Computed values

dissociation of adsorbed RuH₂ into adsorbed RuH and H on Ru(0001) | rev-vdW-DF2 | Ru-H bond length in the transition state (breaking bond): 2.36 Å | transition-state imaginary-mode wavenumber with immobile slab atoms, sign dropped: 385 cm-1 | q_ads(TS), net Bader charge: -0.34 e | ΔE_ZPE‡ for the forward reaction: -0.03 eV
a-In-Ga-O (cation ratio In:Ga = 1:1), In atom (neighbours O at 2.06, 2.12, 2.17, 2.19, 2.30 and 2.45 Å; nearest metal In at 3.16 Å; 5.32 Å from the defect) at an O vacancy (charge +1; the missing O was bonded to 2 In and 1 Ga; nearest metals In at 2.0 Å, Ga at 3.1 Å, In at 3.1 Å, Ga at 3.2 Å and Ga at 3.2 Å) | HSE06 on r2SCAN geometries (remark: not checked against measurements; a learned potential made the glass; this method's Ga and In couplings were 30 to 70% too small in two measured radicals; the isotropic part lacks core polarization; this form is never the stable one in HSE06) | Fermi contact term for ¹¹⁵In: 51.9 MHz | ¹¹⁵In hyperfine coupling tensor principal component (smallest in magnitude): 51.2 MHz | ¹¹⁵In hyperfine interaction along the principal axis of second-strongest coupling: 51.6 MHz | ¹¹⁵In hyperfine interaction along the principal axis of strongest coupling: 53.0 MHz
SiO₂ (amorphous, 1.4 free OH/nm²), one impact of a neutral 25 eV Ar atom, incident along the normal, aimed at a point 0.1 Å from the middle of the widest gap between the top atoms, on a line that passes 0.78 Å from O 3.4 Å below the top and 1.48 Å from Si 3.7 Å below the top, slab at 0 K | r2SCAN molecular dynamics (remark: the total energy wasn't well conserved; one trajectory, not a mean; a learned potential made the glass) | largest recoil energy imparted to any one oxygen atom of the target: 8.01 eV | largest recoil energy imparted to any one silicon atom of the target: 1.07 eV | largest recoil energy imparted to any one hydrogen atom of the target: 0.09 eV
freestanding (112̄0)-oriented α-Ga₂O₃ (corundum structure, R3̄c) film 6 cation layers thick, hkl in the 5.0 × 5.0 × 13.4 Å cell setting, 4 H₂O/39 Å² adsorbed on each face | r2SCAN+rVV10 (remark: the same calculation in HSE06 missed its lab check; some molecules are loosely bound and turn easily; sensitive to the arrangement of H; the k-mesh can miss a band edge) | ionization energy from the bulk VBM at the surface with the higher vacuum level: 7.33 eV | depth of the bulk valence band maximum below the lower of the two surface vacuum levels: 7.29 eV